formula  symmetry  system  theory  result
cubic Rb₂NaCaF₆  #225  at 3 GPa  HISS  lowest optical phonon at the zone centre (negative if imaginary) -77.44 cm⁻¹
tetragonal AgPt  #129  on the lattice of RuPt  PBEsol  lowest optical phonon at the zone centre (negative if imaginary) 105.0 cm⁻¹; resistivity from phonons at 300 K (in the basal plane) 5.981 μΩ cm; resistivity from phonons at 300 K (along c) 9.530 μΩ cm; electron-phonon coupling constant λ 0.316; electrons' mean free path at 300 K 15.06 nm
trigonal AgAlS₂  #156  +0.5% biaxial strain in the (10-10) plane  HSE06  lowest optical phonon at the zone centre (negative if imaginary) 27.81 cm⁻¹
trigonal ordered Ga₀.₅Al₀.₅As₀.₂₅Sb₀.₇₅  #156  -2% biaxial strain in the (11-20) plane  PBEsol  lowest optical phonon at the zone centre (negative if imaginary) 34.96 cm⁻¹
orthorhombic BN  #42  +2% biaxial strain in the (010) plane  rev-vdW-DF2  lowest optical phonon at the zone centre (negative if imaginary) 750.6 cm⁻¹
Mo2ZrN  Cmmm  -  HISS  lowest optical phonon at the zone centre (negative if imaginary) 100.7 cm⁻¹
M-fergusonite LuNbO₄  -  +1% biaxial strain in the (001) plane  PET-MAD-S 1.6 (machine-learned potential)  lowest optical phonon at the zone centre (negative if imaginary) 103.8 cm⁻¹
rhombohedral MnSiO₃  #148  on the lattice of MnGeO3  PET-OMat-S (machine-learned potential)  lowest optical phonon at the zone centre (negative if imaginary) 132.6 cm⁻¹
monoclinic Al₆SbAs₅  #8  -  PBEsol  lowest optical phonon at the zone centre (negative if imaginary) 48.29 cm⁻¹
tetragonal Zn₄Ag₃  #139  -  PET-OMat-S (machine-learned potential)  lowest optical phonon at the zone centre (negative if imaginary) 46.61 cm⁻¹
orthorhombic LaMg  #63  -  SG4  lowest optical phonon at the zone centre (negative if imaginary) -45.74 cm⁻¹
NiAs-type IrSn  P63/mmc  at 1.5 GPa  PBEsol  lowest optical phonon at the zone centre (negative if imaginary) 107.0 cm⁻¹